Calculated properties

Task: estimate the DFT-r2SCAN result for an O atom (bonded to 1 In and 3 Zn; 1.85 Å from the defect) at interstitial H (charge -1; as a hydroxyl; nearest metals Zn at 2.3 Å, Zn at 2.6 Å, Zn at 2.6 Å, Zn at 2.6 Å and Zn at 2.7 Å) in amorphous oxide of In and Zn in the atomic ratio 1:2 (remark: such values missed their lab check; a learned potential made the glass; it may ionize in a larger cell; metals trap two of the electrons, and in HSE06 such forms are almost never as stable as charge +1).
Answer: quadrupole coupling C_Q of ¹⁷O -1.44 MHz and field-gradient asymmetry η 0.65

Task: estimate the HSE06 on r2SCAN geometries result for an O atom (bonded to 1 In, 1 Ga and 1 Zn; 3.47 Å from the defect) at an O vacancy holding one H (charge -1; as H on metal; the missing O was bonded to 2 Ga and 2 Zn; nearest metals Ga at 1.8 Å, Zn at 2.5 Å, Ga at 2.9 Å, In at 3.3 Å and Zn at 3.5 Å) in low-density a-InGaZnO4 model with ρ = 5.24 g·cm⁻³ (remark: such values missed their lab check; a learned potential made the glass; it may ionize in a larger cell; metals trap two of the electrons, and in HSE06 such forms are almost never as stable as charge +1; includes a lasting rearrangement of the glass).
Answer: quadrupole coupling C_Q of ¹⁷O 4.74 MHz

Task: estimate the HSE06 on r2SCAN geometries result for an O atom (of a hydroxyl; neighbours In at 2.17 Å (which has 5 O), In at 2.19 Å (6 O); H at 0.991 Å; 0.99 Å from the defect) at interstitial H (charge +1; as a hydroxyl; nearest metals In at 2.4 Å, In at 2.7 Å, In at 2.8 Å, In at 2.9 Å and In at 3.3 Å) in amorphous oxide of In and Zn in the atomic ratio 2:1 (remark: such values missed their lab check; a learned potential made the glass; the sign means little, as η is near 1).
Answer: quadrupole coupling C_Q of ¹⁷O 5.32 MHz and field-gradient asymmetry η 0.96

Task: estimate the LAK on r2SCAN geometries result for an O atom (bonded to 2 Ga and 1 Zn; 3.77 Å from the defect) at an O vacancy holding two H (charge +2; as one H on metal and a hydroxyl; the missing O was bonded to 3 Ga; nearest metals Ga at 1.8 Å, Ga at 1.9 Å, Ga at 2.2 Å, Ga at 3.4 Å and Ga at 3.7 Å) in amorphous Ga-Zn oxide (Ga:Zn = 5:1) (remark: such values missed their lab check; a learned potential made the glass).
Answer: quadrupole coupling C_Q of ¹⁷O 5.32 MHz

Q: What does DFT-r2SCAN give for an O atom (bonded to 4 In at 2.13 to 2.30 Å) in amorphous oxide with a metal composition of In:Ga:Zn = 3:1:1 (pristine, quenched model 4) (remark: such values missed their lab check; a learned potential made the glass)?
A: The quadrupole coupling C_Q of ¹⁷O is 2.08 MHz and the field-gradient asymmetry η is 0.77.

Task: estimate the LAK on r2SCAN geometries result for an O atom (bonded to 2 In and 2 Zn at 1.89 to 2.21 Å) in amorphous oxide of In and Zn in the atomic ratio 1:1 (pristine, quenched model 2) (remark: such values missed their lab check; a learned potential made the glass).
Answer: quadrupole coupling C_Q of ¹⁷O -2.03 MHz

Q: What does HSE06 on r2SCAN geometries give for an O atom (bonded to 1 In, 1 Ga and 1 Zn; 3.30 Å from the defect) at interstitial H (charge +1; as a hydroxyl; nearest metals Zn at 2.3 Å, In at 2.5 Å, Zn at 2.6 Å, In at 2.7 Å and Zn at 3.2 Å) in amorphous oxide with a metal composition of In:Ga:Zn = 1:1:2 (remark: such values missed their lab check; a learned potential made the glass)?
A: The quadrupole coupling C_Q of ¹⁷O is 4.70 MHz.

Task: estimate the DFT-r2SCAN result for an O atom (bonded to 2 In and 1 Zn; 3.23 Å from the defect) at interstitial H (charge +1; as a hydroxyl; nearest metals Zn at 2.3 Å, Zn at 2.3 Å, Zn at 2.5 Å, In at 2.6 Å and In at 2.7 Å) in amorphous In-Ga-Zn oxide (In:Ga:Zn = 3:1:2) (remark: such values missed their lab check; a learned potential made the glass).
Answer: quadrupole coupling C_Q of ¹⁷O 4.64 MHz and field-gradient asymmetry η 0.42

Task: estimate the DFT-r2SCAN result for an O atom (bonded to 1 In and 3 Zn; 2.93 Å from the defect) at an O vacancy (charge 0; the missing O was bonded to 1 In, 2 Ga and 1 Zn; nearest metals Ga at 1.6 Å, In at 1.7 Å, Ga at 2.1 Å, Zn at 2.5 Å and Zn at 3.6 Å) in amorphous oxide with a metal composition of In:Ga:Zn = 1:2:1 (remark: such values missed their lab check; a learned potential made the glass).
Answer: quadrupole coupling C_Q of ¹⁷O 1.76 MHz and field-gradient asymmetry η 0.29

Task: estimate the HSE06 on r2SCAN geometries result for an O atom (bonded to 3 In and 1 Zn at 2.05 to 2.35 Å) in amorphous oxide of In and Zn in the atomic ratio 5:1 (pristine, quenched model 1) (remark: such values missed their lab check; a learned potential made the glass; the sign means little, as η is near 1).
Answer: quadrupole coupling C_Q of ¹⁷O 3.70 MHz

Task: estimate the HSE06 on r2SCAN geometries result for an O atom (bonded to 2 In and 1 Ga; to 2 In, 1 Ga and 1 Zn without the defect; 3.91 Å from the defect) at interstitial H (charge +1; as a hydroxyl; nearest metals Ga at 2.3 Å, In at 2.4 Å, Ga at 2.5 Å, Ga at 2.8 Å and In at 3.0 Å) in amorphous oxide with a metal composition of In:Ga:Zn = 2:1:1 (remark: such values missed their lab check; a learned potential made the glass).
Answer: quadrupole coupling C_Q of ¹⁷O 5.44 MHz

Task: estimate the DFT-r2SCAN result for an O atom (bonded to 3 In and 1 Ga; 3.88 Å from the defect) at an O vacancy (charge +2; the missing O was bonded to 3 In and 1 Ga; nearest metals Ga at 2.1 Å, In at 2.4 Å, In at 2.6 Å, Ga at 3.2 Å and In at 3.3 Å) in amorphous oxide of In and Ga in the atomic ratio 2:1 (remark: such values missed their lab check; a learned potential made the glass).
Answer: quadrupole coupling C_Q of ¹⁷O -1.20 MHz and field-gradient asymmetry η 0.37

Task: estimate the LAK on r2SCAN geometries result for an O atom (bonded to 2 In and 1 Ga; to 2 In and 2 Ga without the defect; 2.56 Å from the defect) at an O vacancy (charge +2; the missing O was bonded to 4 In; nearest metals In at 2.4 Å, In at 2.6 Å, In at 2.6 Å, In at 2.7 Å and Ga at 3.8 Å) in amorphous oxide with a metal composition of In:Ga:Zn = 3:2:1 (remark: such values missed their lab check; a learned potential made the glass).
Answer: quadrupole coupling C_Q of ¹⁷O 4.31 MHz

Task: estimate the DFT-r2SCAN result for an O atom (bonded to 2 In and 1 Ga; 3.90 Å from the defect) at an O vacancy (charge +2; the missing O was bonded to 1 In and 2 Ga; nearest metals Ga at 1.7 Å, Ga at 1.8 Å, In at 2.1 Å, Ga at 3.0 Å and Ga at 3.2 Å) in amorphous oxide of In and Ga in the atomic ratio 1:1 (remark: such values missed their lab check; a learned potential made the glass).
Answer: quadrupole coupling C_Q of ¹⁷O 4.88 MHz and field-gradient asymmetry η 0.61

Q: What does HSE06 on r2SCAN geometries give for an O atom (bonded to 4 Zn; 3.86 Å from the defect) at interstitial H (charge -1; as a hydroxyl; nearest metals Zn at 2.4 Å, Ga at 2.5 Å, Zn at 2.5 Å, Zn at 2.5 Å and Ga at 3.0 Å) in amorphous oxide of Ga and Zn in the atomic ratio 1:2 (remark: such values missed their lab check; a learned potential made the glass; metals trap two of the electrons, and in HSE06 such forms are almost never as stable as charge +1)?
A: The quadrupole coupling C_Q of ¹⁷O is -1.86 MHz.

Q: What does HSE06 on r2SCAN geometries give for an O atom (bonded to 4 In; 3.05 Å from the defect) at an O vacancy (charge 0; the missing O was bonded to 3 In and 1 Zn; nearest metals In at 1.7 Å, In at 2.1 Å, Zn at 2.3 Å, In at 2.4 Å and Zn at 3.3 Å) in amorphous In-Ga-Zn oxide (In:Ga:Zn = 4:1:1) (remark: such values missed their lab check; a learned potential made the glass; it may ionize in a larger cell)?
A: The quadrupole coupling C_Q of ¹⁷O is 2.61 MHz.

Q: What does HSE06 on r2SCAN geometries give for an O atom (bonded to 2 Ga and 2 Zn; 2.80 Å from the defect) at an O vacancy (charge 0; the missing O was bonded to 2 Ga and 1 Zn; nearest metals Ga at 1.4 Å, Ga at 1.6 Å, Zn at 1.7 Å, Ga at 3.1 Å and Ga at 3.5 Å) in amorphous oxide with a metal composition of In:Ga:Zn = 1:1:4 (remark: such values missed their lab check; a learned potential made the glass)?
A: The quadrupole coupling C_Q of ¹⁷O is 4.20 MHz.

Task: estimate the HSE06 on r2SCAN geometries result for an O atom (bonded to 2 In, 1 Ga and 1 Zn at 1.81 to 2.51 Å) in amorphous oxide with a metal composition of In:Ga:Zn = 2:2:1 (pristine, quenched model 8) (remark: such values missed their lab check; a learned potential made the glass; the sign means little, as η is near 1).
Answer: quadrupole coupling C_Q of ¹⁷O -2.61 MHz

Q: What does HSE06 on r2SCAN geometries give for an O atom (bonded to 2 In and 1 Ga; 1.86 Å from the defect) at interstitial H (charge -1; as a hydroxyl; nearest metals In at 2.4 Å, In at 2.5 Å, Ga at 2.9 Å, Ga at 2.9 Å and In at 3.1 Å) in amorphous oxide with a metal composition of In:Ga:Zn = 4:2:3 (remark: such values missed their lab check; a learned potential made the glass; it may ionize in a larger cell; metals trap two of the electrons, and in HSE06 such forms are almost never as stable as charge +1; includes a lasting rearrangement of the glass)?
A: The quadrupole coupling C_Q of ¹⁷O is 3.74 MHz.

Q: What does LAK on r2SCAN geometries give for an O atom (bonded to 1 Ga and 2 Zn; 1.59 Å from the defect) at interstitial H (charge -1; as a hydroxyl; nearest metals Zn at 2.2 Å, Ga at 2.3 Å, Zn at 2.5 Å, Zn at 2.6 Å and Zn at 2.7 Å) in amorphous Ga-Zn oxide (Ga:Zn = 1:5) (remark: such values missed their lab check; a learned potential made the glass; metals trap two of the electrons, and in HSE06 such forms are almost never as stable as charge +1; includes a lasting rearrangement of the glass)?
A: The quadrupole coupling C_Q of ¹⁷O is 4.06 MHz.

Task: estimate the HSE06 on r2SCAN geometries result for an O atom (bonded to 3 In; 2.59 Å from the defect) at interstitial H (charge -1; as a hydroxyl; nearest metals In at 2.4 Å, In at 2.5 Å, In at 2.6 Å, Ga at 2.9 Å and In at 2.9 Å) in amorphous oxide of In and Ga in the atomic ratio 3:1 (remark: such values missed their lab check; a learned potential made the glass; it may ionize in a larger cell; metals trap two of the electrons, and in HSE06 such forms are almost never as stable as charge +1).
Answer: quadrupole coupling C_Q of ¹⁷O 4.79 MHz

Task: estimate the HSE06 on r2SCAN geometries result for an O atom (bonded to 2 Ga and 1 Zn at 1.89 to 2.03 Å) in amorphous oxide of Ga and Zn in the atomic ratio 2:1 (pristine, quenched model 1) (remark: such values missed their lab check; a learned potential made the glass).
Answer: quadrupole coupling C_Q of ¹⁷O 3.91 MHz

Q: What does DFT-r2SCAN give for an O atom (bonded to 4 Zn; 3.81 Å from the defect) at interstitial H (charge -1; as a hydroxyl; nearest metals Zn at 2.4 Å, Zn at 2.5 Å, Zn at 2.6 Å, Ga at 2.6 Å and Zn at 3.0 Å) in amorphous oxide with a metal composition of In:Ga:Zn = 1:3:6 (remark: such values missed their lab check; a learned potential made the glass; metals trap two of the electrons, and in HSE06 such forms are almost never as stable as charge +1; includes a lasting rearrangement of the glass)?
A: The quadrupole coupling C_Q of ¹⁷O is 2.42 MHz and the field-gradient asymmetry η is 0.22.

Task: estimate the HSE06 on r2SCAN geometries result for an O atom (bonded to 2 In, 1 Ga and 1 Zn at 1.93 to 2.35 Å) in amorphous oxide with a metal composition of In:Ga:Zn = 5:1:6 (pristine, quenched model 1) (remark: such values missed their lab check; a learned potential made the glass).
Answer: quadrupole coupling C_Q of ¹⁷O 3.44 MHz

Q: What does DFT-r2SCAN give for an O atom (bonded to 1 In and 3 Zn; 3.27 Å from the defect) at an O vacancy (charge +2; the missing O was bonded to 4 Zn; nearest metals Zn at 2.1 Å, Zn at 2.5 Å, Zn at 2.6 Å, Zn at 2.7 Å and Zn at 3.7 Å) in amorphous oxide of In and Zn in the atomic ratio 1:5 (remark: such values missed their lab check; a learned potential made the glass; includes a lasting rearrangement of the glass)?
A: The quadrupole coupling C_Q of ¹⁷O is 3.35 MHz and the field-gradient asymmetry η is 0.53.

Q: What does HSE06 on r2SCAN geometries give for an O atom (bonded to 3 Ga; 2.70 Å from the defect) at an O vacancy holding one H (charge +1; as H on metal; the missing O was bonded to 3 Ga; nearest metals Ga at 1.7 Å, Ga at 2.0 Å, Ga at 2.2 Å, Ga at 3.5 Å and Ga at 3.5 Å) in amorphous oxide with a metal composition of In:Ga:Zn = 1:3:2 (remark: such values missed their lab check; a learned potential made the glass; the sign means little, as η is near 1)?
A: The quadrupole coupling C_Q of ¹⁷O is 3.81 MHz.

Task: estimate the DFT-r2SCAN result for an O atom (neighbours Zn at 1.98 Å (which has 4 O), In at 2.15 Å (6 O), In at 2.20 Å (6 O); 2.67 Å from the defect) at interstitial H (charge -1; as H on metal; nearest metals Zn at 1.7 Å, In at 1.8 Å, Zn at 2.6 Å, Zn at 3.1 Å and Ga at 3.2 Å) in amorphous oxide with a metal composition of In:Ga:Zn = 5:1:3 (remark: such values missed their lab check; a learned potential made the glass; usually not the lowest form at this charge).
Answer: quadrupole coupling C_Q of ¹⁷O 5.10 MHz and field-gradient asymmetry η 0.22